Computed values

r²SCAN on r²SCAN+rVV10 geometries gives a surface O atom (bonded to H and Pt; 0.9 Å above the adsorbate-free surface's top heavy atom) beside the adsorbed product of the step Pt(MeCp)Me3 → C9H15Pt* + H* (Pt(MeCp)Me3 dissociates at a C-H bond of the ring's methyl) on (111) surface of platinum with 25% of its fcc hollows occupied by oxygen in a 2×2 superstructure (coverage 0.94 per nm²) (remark: the program warned about the relaxation's electronic state; the product may have lower forms) a Bader charge of O (ground state) of -1.05 e and a Bader charge of O (with the core hole, counting its charge) of -0.78 e.
r²SCAN on r²SCAN+rVV10 geometries predicts that an O atom (in C6O5W; bonded to C; O-C 1.14 Å) of reacted W(CO)6 (split into C6O5W (on Si and Ti) and O (on Si and Ti)) on clean (001) face of TiSi₂ in the C54 structure (coverage 0.64 per nm²) (remark: the thin slab distorts; the surface is metastable, as it has a lower form; other products may be lower) has a Bader charge of O (ground state) of -1.15 e, a Bader charge of O (with the core hole, counting its charge) of -0.74 e and an adsorbate's gain of Bader electrons with the core hole (which overstates the charge transfer) of 0.82.
r²SCAN on r²SCAN+rVV10 geometries predicts that an O atom (in C2H5OSb; bonded to C and Sb) of the adsorbed product of the step O-H* + O-Sb(OEt)2* → (O)2Sb(OEt)* + EtOH (earlier: Sb(OEt)3 binds at O-H and loses OEt as EtOH) on amorphous SiO2 with 4.1 OH per nm² (coverage 0.69 per nm²) (remark: one small patch, and a learned potential made the glass; the surface is metastable, as it has a lower form; the product may have lower forms; less sure, as electrons probably drifted into a level that the hole pulls down) has a Bader charge of O (with the core hole, counting its charge) of -0.69 e and an adsorbate's gain of Bader electrons with the core hole (which overstates the charge transfer) of 0.20.
DFT (r2SCAN) predicts that an interstitial H atom adjacent to a Hf atom occupying a Ge lattice site in alpha-quartz GeO₂ (charge +1, atom: O with 1 H at 1.02 Å, 1 Ge at 1.83 Å and 1 Hf at 2.08 Å, 1.0 Å from the defect) has a Bader charge of O (ground state) of -1.34 e and a change in the Bader charge of O (from the perfect crystal) of -0.08 e.
r²SCAN on r²SCAN+rVV10 geometries gives an O atom (bonded to H and O; donating an H bond to O) of intact adsorbed H2O2 on hydroxylated monoclinic ZrO₂(1̄11) surface (4.5 bridging OH/nm²) (coverage 0.75 per nm²) (remark: at best metastable, as a reacted form is lower; a bond of the surface opens; less sure, as electrons probably drifted into a level that the hole pulls down) a Bader charge of O (with the core hole, counting its charge) of -0.40 e and an adsorbate's gain of Bader electrons with the core hole (which overstates the charge transfer) of 0.34.
DFT (r2SCAN) predicts that an O atom (bonded to 3 Hf at 2.01 to 2.15 Å; 2.7 Å from the defect's centre; 4.3 Å into the monoclinic HfO2(010) from the electrode's outer plane) at N on O's site (2.1 Å into the monoclinic HfO2(010) from the electrode's outer plane) in a stack of monoclinic HfO₂(010) slab contacted on both sides by TiN(001), with a surplus of 3.7 O atoms nm⁻² (remark: one small model of the interface) has a Bader charge of O (ground state) of -1.31 e and a gain of electrons on the atom with a core hole (in the bands within about 1 eV of the Fermi level) of 0.00.
r²SCAN on r²SCAN+rVV10 geometries gives a surface O atom (bonded to H and Ir, and to Si of the adsorbate; 1.1 Å above the adsorbate-free surface's top heavy atom) beside reacted SiH2(NMe2)2 (split into C4H12N2Si (on Ir and O), H (on O) and H (on Ir)) on (111) surface of iridium with 25% of its fcc hollows occupied by oxygen in a 2×2 superstructure (coverage 0.98 per nm²) (remark: other products may be lower) a Bader charge of O (ground state) of -1.39 e and a Bader charge of O (with the core hole, counting its charge) of -0.97 e.
r²SCAN on r²SCAN+rVV10 geometries predicts that an O atom (in ClMoO2; bonded to Mo; one of 2 alike) of reacted MoO2Cl2 (split into ClHMoO3 (with OH from the slab, with no bond to the surface) and Cl (on Zn)) on hydroxylated wurtzite-phase ZnO(101̄0) carrying 3.0 terminal and 3.0 bridging OH with 3.0 co-adsorbed H₂O per nm² (coverage 0.75 per nm²) (remark: other products may be lower) has a Bader charge of O (ground state) of -0.78 e and a range of the initial-state O 1s shifts over the like atoms (highest less lowest) of 0.13 eV.
DFT (r2SCAN) predicts that a Zr atom occupying a Hf lattice site adjacent to a N atom occupying an O lattice site in baddeleyite-type HfO₂ (charge -1, on the O site with 4 Hf at 2.14 to 2.25 Å) has a Bader charge of O (one atom 2.1 Å from the defect's centre) of -1.29 e, a Bader charge of O (mean over 2 atoms 2.2 Å from the defect's centre) of -1.35 e, a Bader charge of Hf (mean over 2 atoms 2.6 Å from the defect's centre) of 2.60 e, a Bader charge of Hf (one atom 2.7 Å from the defect's centre) of 2.60 e, a Bader charge of O (one atom 3.0 Å from the defect's centre, the lower in value of 2 sorts there) of -1.36 e and a Bader charge of O (mean over 2 atoms 3.0 Å from the defect's centre, the higher in value of 2 sorts there) of -1.30 e.
r²SCAN on r²SCAN+rVV10 geometries predicts that a surface O atom (bonded to Ti; accepting an H bond from N, accepting 2 H bonds from O; 0.2 Å below the adsorbate-free surface's top heavy atom) beside reacted trimethyl(pyrrolidino)silane (turned into C7H18NSi (with H from the slab, with no bond to the surface)) on hydroxylated anatase TiO₂(001) slab with 4.7 terminally bound OH per nm² of surface (coverage 0.78 per nm²) (remark: the real surface's full reconstruction is left out; other products may be lower) has a Bader charge of O (ground state) of -1.11 e and a Bader charge of O (with the core hole, counting its charge) of -0.69 e.
DFT (r2SCAN) gives a Ti atom occupying a Ga lattice site adjacent to an In atom occupying a Ga lattice site in β-Ga₂O₃ (C2/m) (charge +1, on the Ga site with 6 O at 1.94 to 2.07 Å, atom: O with 1 Ga at 1.87 Å, 1 Ti at 1.87 Å and 1 In at 2.16 Å, 1.9 Å from the defect) a Bader charge of O (ground state) of -1.23 e and a change in the Bader charge of O (from the perfect crystal) of 0.07 e.
r²SCAN on r²SCAN+rVV10 geometries gives a surface O atom (bonded to 3 La, and to Hf of the adsorbate; 0.2 Å above the adsorbate-free surface's top heavy atom) beside intact adsorbed Hf(NMe2)4 on pristine (0001) facet of hexagonal-phase La₂O₃ (coverage 0.83 per nm²) a Bader charge of O (ground state) of -1.38 e.
r²SCAN on r²SCAN+rVV10 geometries gives a surface O atom (bonded to 3 Al, and to Ti of the adsorbate; 0.5 Å below the adsorbate-free surface's top heavy atom) beside intact adsorbed TiCl4 on clean amorphous Al₂O₃ surface (coverage 0.90 per nm²) (remark: one small patch, and a learned potential made the glass; at best metastable, as a reacted form is lower) a Bader charge of O (ground state) of -1.54 e and a Bader charge of O (with the core hole, counting its charge) of -0.93 e.
r²SCAN on r²SCAN+rVV10 geometries gives an O atom (bonded to O, and to Ge of the surface) of intact adsorbed O2 on buckled-dimer Si₀.₅Ge₀.₅(100)p(2×2) surface without adsorbates (coverage 0.82 per nm²) (remark: one random arrangement of the alloy; at best metastable, as a reacted form is lower; less sure, as electrons probably drifted into a level that the hole pulls down) a Bader charge of O (with the core hole, counting its charge) of -0.36 e and an adsorbate's gain of Bader electrons with the core hole (which overstates the charge transfer) of 0.58.
DFT (r2SCAN) predicts that a zirconium–oxygen divacancy in ZrSiO₄ (I4₁/amd) (charge 0) has a Bader charge of O (mean over 2 atoms 3.3 Å from the defect's centre, the lower in value of 2 sorts there) of -1.48 e, a Bader charge of O (one atom 3.3 Å from the defect's centre, the higher in value of 2 sorts there) of -1.41 e, a Bader charge of Si (one atom 3.3 Å from the defect's centre) of 3.18 e, a Bader charge of O (mean over 2 atoms 3.4 Å from the defect's centre) of -1.48 e, a Bader charge of Si (one atom 3.5 Å from the defect's centre) of 3.16 e and a Bader charge of O (one atom 3.5 Å from the defect's centre) of -1.52 e.
r²SCAN on r²SCAN+rVV10 geometries gives a surface O atom (bonded to H and Si, and to Al of the adsorbate; donating an H bond to N; 0.1 Å below the adsorbate-free surface's top heavy atom) beside intact adsorbed AlMe2(OiPr) on β-Si₃N₄(0001) slab terminated by 6.0 OH and 6.0 NH per square nanometer of surface (coverage 0.67 per nm²) (remark: the surface is metastable, as it has a lower form) a Bader charge of O (ground state) of -1.57 e and a Bader charge of O (with the core hole, counting its charge) of -0.92 e.